crystal & system & method & remark & result \\
\hline
SiGe (F-43m) with In on 6.25% of the Ge sites (1.5×10²¹ cm⁻³) & ordered alloy, periodic array of neutral dopants, at the undoped r2SCAN lattice, no spin-orbit coupling & TASK on r2SCAN geometries & not checked against measurements & energy separation of the L valley from the lowest conduction band minimum in the undoped crystal 0.541 eV \\
SiGe (F-43m) with Al on 6.25% of the Ge sites (1.5×10²¹ cm⁻³) & ordered alloy, periodic array of neutral dopants, at the undoped r2SCAN lattice, no spin-orbit coupling & HSE06 on r2SCAN geometries & not checked against measurements & energy separation of the L valley from the lowest conduction band minimum in the undoped crystal 0.426 eV; doping-induced change in the conduction valley offset EL − Ec 0.074 eV \\
GaAs (F-43m) at a substitutional O doping level of 8.1×10²⁰ cm⁻³ (As-site dopant fraction x = 3.7%) & periodic array of neutral dopants, at the undoped r2SCAN lattice, no spin-orbit coupling & LAK on r2SCAN geometries & not checked against measurements & energy separation of the L valley from the lowest conduction band minimum in the undoped crystal 0.272 eV \\
Be-doped GaAs (F-43m, 6.25% of Ga sites substituted, 1.4×10²¹ cm⁻³) & periodic array of neutral dopants, at the undoped r2SCAN lattice, no spin-orbit coupling & HSE06 on r2SCAN geometries & not checked against measurements & energy separation of the L valley from the lowest conduction band minimum in the undoped crystal 0.414 eV; doping-induced change in the conduction valley offset EL − Ec -0.044 eV \\
SiGe (F-43m) at a substitutional Bi doping level of 3.7×10²⁰ cm⁻³ (Si-site dopant fraction x = 1.56%) & ordered alloy, periodic array of neutral dopants, at the undoped r2SCAN lattice, no spin-orbit coupling & TASK on r2SCAN geometries & not checked against measurements & energy separation of the L valley from the lowest conduction band minimum in the undoped crystal 0.541 eV; doping-induced change in the conduction valley offset EL − Ec 0.002 eV \\
SiGe (F-43m) at a substitutional C doping level of 8.7×10²⁰ cm⁻³ (Ge-site dopant fraction x = 3.7%) & ordered alloy, periodic array of neutral dopants, at the undoped r2SCAN lattice, no spin-orbit coupling & TASK on r2SCAN geometries & not checked against measurements & energy separation of the L valley from the lowest conduction band minimum in the undoped crystal 0.541 eV \\
Sn-doped GaAs (F-43m, 6.25% of Ga sites substituted, 1.4×10²¹ cm⁻³) & periodic array of neutral dopants, at the undoped r2SCAN lattice, no spin-orbit coupling & LAK on r2SCAN geometries & not checked against measurements & energy separation of the L valley from the lowest conduction band minimum in the undoped crystal 0.276 eV; doping-induced change in the conduction valley offset EL − Ec 0.011 eV \\
SiGe (F-43m) at a substitutional B doping level of 2.2×10²⁰ cm⁻³ (Ge-site dopant fraction x = 0.926%) & ordered alloy, periodic array of neutral dopants, at the undoped r2SCAN lattice, no spin-orbit coupling & LAK on r2SCAN geometries & not checked against measurements & energy separation of the L valley from the lowest conduction band minimum in the undoped crystal 0.450 eV; doping-induced change in the conduction valley offset EL − Ec -0.007 eV \\
SiGe (F-43m) at a substitutional Al doping level of 8.7×10²⁰ cm⁻³ (Si-site dopant fraction x = 3.7%) & ordered alloy, periodic array of neutral dopants, at the undoped r2SCAN lattice, no spin-orbit coupling & LAK on r2SCAN geometries & not checked against measurements & energy separation of the L valley from the lowest conduction band minimum in the undoped crystal 0.451 eV; doping-induced change in the conduction valley offset EL − Ec 0.010 eV \\
SiGe (F-43m) at a substitutional Bi doping level of 8.7×10²⁰ cm⁻³ (Si-site dopant fraction x = 3.7%) & ordered alloy, periodic array of neutral dopants, at the undoped r2SCAN lattice, no spin-orbit coupling & TASK on r2SCAN geometries & not checked against measurements & energy separation of the L valley from the lowest conduction band minimum in the undoped crystal 0.541 eV; doping-induced change in the conduction valley offset EL − Ec -0.018 eV \\
N-doped GaAs (F-43m, 6.25% of As sites substituted, 1.4×10²¹ cm⁻³) & periodic array of neutral dopants, at the undoped r2SCAN lattice, no spin-orbit coupling & LAK on r2SCAN geometries & not checked against measurements & energy separation of the L valley from the lowest conduction band minimum in the undoped crystal 0.276 eV \\
SiGe (F-43m) at a substitutional Pb doping level of 7.3×10²⁰ cm⁻³ (Si-site dopant fraction x = 3.12%) & ordered alloy, periodic array of neutral dopants, at the undoped r2SCAN lattice, no spin-orbit coupling & LAK on r2SCAN geometries & not checked against measurements & energy separation of the L valley from the lowest conduction band minimum in the undoped crystal 0.451 eV; doping-induced change in the conduction valley offset EL − Ec 0.003 eV \\